Simulation summary

LDA (VWN) run on FeCoNi2 (space group No. 166) finished: electronic DOS in a window of about ±0.2 eV centered on the Fermi energy = 1.128 states/eV per atom, mean Fermi velocity ⟨vF⟩ = 2.915 10⁵ m/s, spin polarization P close to the Fermi level = -58.10 %, maximum local spin moment = 2.238 μ_B
RPBE run on TiVNbN3 (space group No. 156) finished: electronic DOS in a window of about ±0.2 eV centered on the Fermi energy = 0.574 states/eV per atom
DFT (LDA) run on TaNbRu6 (space group No. 123), uniaxial strain ∥ [100]: -0.75% finished: electronic DOS in a window of about ±0.2 eV centered on the Fermi energy = 1.161 states/eV per atom
DFT-r2SCAN run on AgZn3 (space group P-6m2), +1.2% biaxial strain in the (0001) plane (remark: doubtful) finished: electronic DOS in a window of about ±0.2 eV centered on the Fermi energy = 0.209 states/eV per atom, mean Fermi velocity ⟨vF⟩ = 12.11 10⁵ m/s, ΔE vs. the undeformed cell = 2.552 meV/atom